Simulation summary

When NbBa$_2$AlO$_6$ (space group P4/mmm) is calculated with DFT (LDA) (remark: doubtful: the gap is so narrow that the bands may be inverted), the harmonic mean of the directional hole effective masses is 1.345 m0.